DFT results

We ran SCAN on Ga₃PSb₂ (#156) (on the lattice of Ga3PAs2) and found that its average DOS within approximately ±0.2 eV of the Fermi level is 0.027 states/eV per atom. When HfZrTaNbGe2 (C2/c) is calculated with GGA-PBEsol, the polycrystalline longitudinal elastic wave velocity vl is 4.891 km s⁻¹, the polycrystalline transverse sound velocity is 2.549 km s⁻¹ and the Debye temperature ΘD from the average sound velocity is 323.9 K. When PbSi3CGe3 (Pmm2) is calculated with LDA, the V/N is 20.1 Å³ per atom. When ZnTa₃B₈ (#191) is calculated with GGA-PBEsol (remark: doubtful: the cell is unstable against strain in DFT), the C11 is 589.2 GPa, the C12 is 99.90 GPa, the C13 is 125.5 GPa, the C33 is 360.9 GPa and the C44 is -45.41 GPa.